Calculated properties

1. tetragonal Au2Pd4PtIr in I4/mmm: r2SCAN atomic volume 15 Å3/atom
2. tetragonal Al5PdMn4 in P4/mmm: PET-OMat-S (machine-learned potential) bulk modulus 145 GPa